lanthanum orthochromite (LaCrO3) (space group R-3c, no. 167) ((10-10)-plane biaxial strain: +3%, cell clamped out of plane) was studied in mBJ (remark: doubtful), where its CBM effective mass equals 1.20 m₀.

Al6BAs7 (space group R3m, no. 160) ((0001) plane strained biaxially by +0.75%) was studied in PBEsol (remark: doubtful: the gap is so narrow that the bands may be inverted), where its CBM effective mass equals 0.09 m₀.

Within PBEsol, KAgO2 (space group C2/m, no. 12) is found to have a softest optical mode frequency at q = 0 (negative if unstable) of 100.0 cm-1.

Within LDA, Zr5Ta (space group P-62m, no. 189) (remark: doubtful: it includes the strain energy of another functional's geometry) is found to have an E_form of 0.13 eV per atom.